First-principles data

compound & space group & system & functional & remark & result \\
\hline
Mn2Co3Ni5 & P4/mmm & - & MACE-MPA-0 (machine-learned potential) & - & single-crystal elastic constant C44 135.3 GPa; Poisson's ratio (Hill) 0.241; longitudinal wave velocity of the polycrystalline aggregate 5.803 km/s; S-wave velocity of the polycrystalline material 3.391 km/s; Debye characteristic temperature from elastic data 499.7 K \\
PbS2 & P6_3mc, no. 186 & - & rev-vdW-DF2 & - & calculated band gap Eg 0.00 eV \\
LiICl2 & P63/mmc & - & HSE06 & - & absorption edge at α = 10 μm⁻¹ 4.361 eV; optical reflectivity at a wavelength of 589 nm 11.11 %; real part of the complex refractive index at 589 nm 2.000; 589 nm extinction coefficient 0.000; real part of the complex refractive index at 193 nm 0.688; 193 nm extinction coefficient 0.758 \\
Nb2W4C3N3 & P3m1 & - & PBEsol & - & N(E) within ~0.4 eV of EF 0.274 states/eV per atom; G_VRH 226.3 GPa; Young's modulus (Voigt–Reuss–Hill average) 564.1 GPa; single-crystal elastic constant C11 655.1 GPa; single-crystal elastic constant C12 233.9 GPa; single-crystal elastic constant C13 184.3 GPa \\
Nb5W2 & R-3m, no. 166 & - & HSE06 & - & average volume per atom 17.1 A^3/atom \\
FePt3Co8 & P2/m, no. 10 & - & PBEsol & - & density ρ 13.06 g cm⁻³; average nearest-neighbor distance 2.540 Å; cell parameter a 5.113 Å; unit cell dimension b 3.613 Å; cell parameter along the c axis 8.065 Å; conventional-cell β 108.3 degrees \\
SrBiFeNbO6 & R3, no. 146 & - & PET-OMat-S (machine-learned potential) & - & average volume per atom 13.9 A^3/atom \\
RbLiPb2S3 & Cm & - & HSE12s+SOC & - & calculated smallest valence-to-conduction band gap at the same k-point 2.036 eV; reciprocal of the direction-averaged inverse hole effective mass 1.500 m0 \\
MnRh2In & P4/mmm & -2% biaxial strain in the (001) plane & r2SCAN & - & average volume per atom 15.0 A^3/atom \\
MnPd4 & P-1 & +0.5% uniaxial strain along [010] & PET-OMat-S (machine-learned potential) & - & average volume per atom 15.2 A^3/atom \\
BeCdHgS3 & P3m1, no. 156 & - & MACE-MPA-0 (machine-learned potential) & without LO-TO splitting & highest Γ-point phonon frequency 565 cm-1 \\
V4Nb3 & R-3m & - & PBEsol & - & N(E) within ~0.2 eV of EF 1.673 states/eV per atom \\
Hf4WS4Se6 & P3m1 & - & rev-vdW-DF2 & - & ΔHf -1.26 eV per atom \\
MnNi5Zn6 & Immm, no. 71 & - & rMS-RPBEl & doubtful: it includes the strain energy of another functional's geometry & ΔHf -0.21 eV per atom \\
W4ReMo3Sn4 & Amm2 & -0.75% biaxial strain in the (100) plane & LDA & - & N(E) within ~0.4 eV of EF 0.436 states/eV per atom \\
ordered PbS0.5Se0.5 & - & sheet, -0.8% biaxial strain in its plane & r2SCAN & - & energy relative to the unstrained structure 1.356 meV/atom; mean in-plane stress (σxx + σyy)/2 (negative in compression) -0.561 N/m \\